Calculations on Al2 Mo1 Ti3 (space group P4/mmm, #123) with HSE12s yield a near-Fermi-level density of states (DOS, window half-width ≈ 0.2 eV) of 0.372 states/eV per atom.

With DFT-PBEsol, we obtain for Ag2 Ni5 (space group I4/mmm, #139) a shear sound speed (polycrystalline) of 2.504 km/s and a θ_D from elastic constants of 364.1 K.

With DFT-r2SCAN, we obtain for Co4 Mo1 Ti5 (space group P4/mmm, #123) (+2.25% biaxial (001) strain at constant perpendicular cell length) an avg. NN distance r_NN of 2.614 Å, a shortest center-to-vertex distance in the Ti coordination polyhedron of 2.568 Å and a d_max from Ti to its first coordination shell of 3.106 Å.

Calculations on Co4 Pt1 Ti1 (space group F4̄3m, #216) with MACE-MPA-0 (machine-learned potential) yield a longitudinal sound speed in the polycrystalline material of 5.415 km/s, a shear sound speed (polycrystalline) of 2.757 km/s and a θ_D from elastic constants of 397.4 K.

With mBEEF, we obtain for Hf2AlN (space group R-3m) (remark: doubtful: it includes the strain energy of another functional's geometry) a heat of formation of -1.1 eV per atom.

Calculations on Al2 Co1 Fe1 (space group I4₁/amd, #141) with DFT-PBEsol yield an average volume per atom of 11 Å^3/atom.

With DFT-PBEsol, we obtain for Al1 In3 N6 Sc2 (space group P3m1, #156) (under biaxial strain of +2.4% in the (0001) plane) a ΔE vs. the undeformed cell of 17.20 meV atom⁻¹ and a mean in-plane stress σ_∥ (positive = tensile) of 9.980 GPa.

With mBEEF, we obtain for Al1 Mn1 O6 Sc2 (space group R3, #146) a net spin moment of 0.4 μ_B/atom.

Calculations on Pt1 S1 Sb1 (space group P2₁3, #198) (at p = 6 GPa) with DFT-r2SCAN yield a R(589 nm) of 33.87 % and an absorption index k at 193 nm of 2.142.

With DFT-PBEsol, we obtain for Au12 In1 Sn2 (space group I4/m, #87) an average volume per atom of 18 Å^3/atom.

With DFT-r2SCAN, we obtain for HgMn2GeO6 (space group R3) an effective mass of electrons of 0.41 m_e.

Calculations on Al2 Co1 Cu1 Rh2 Ti2 (space group P4̄m2, #115) with DFT-PBEsol yield a heat of formation of -0.7 eV per atom.